crystal  symmetry  theory  remark  net magnetization [μ_B/atom]
Zn2Co2FeO5  C2  r2SCAN+U  -  0.2
Li4HgS3  #9  HSEsol  -  0.0
Mg2Ta8V3Be36C30  P4/mmm  r2SCAN  -  0.0
Mn2SnO6  #136  r2SCAN+U  -  0.0
Hg3Bi2P4  #22  r2SCAN+rVV10  -  0.0
HfWO5  #129  r2SCAN+rVV10  -  0.0
La3Rh4Zn4  #71  r2SCAN  -  0.0
MoReOs6  #187  r2SCAN  -  0.0
Mn2WO6  #150  r2SCAN+U  the magnetic order is undecided  0.9
GeBr2  #227  r2SCAN  -  0.0
SnGe2  #12  r2SCAN  -  0.0
Hg2TeI2  #122  r2SCAN+rVV10  -  0.0